Formula; Symmetry; Functional; Energy relative to the I-4 structure [meV/atom]
Cu2ZnSnS4; I-42m; PET-OMat-S+D3(BJ) (machine-learned potential); 1.20